Computed values

## rock-salt LiCl [Fm-3m], [001] axis strained uniaxially by -1.6%
GW (G₀W₀@PBE) results
calculated band gap: 9.1 eV
measured: unstrained LiCl (NaCl structure, Fm-3m): band gap = 9.4 eV

## In3B3P5As [P3m1], [0001] axis strained uniaxially by -1%
DFT-PBE results
calculated band gap: 0.0 eV

## Li2LuIn [Fm-3m]
DFT-PBE results
calculated band gap: 0.0 eV

## NbFeBa2O6 [Amm2], (001) biaxial strain, ε = -0.5%
DFT-PBE results
calculated band gap: 0.0 eV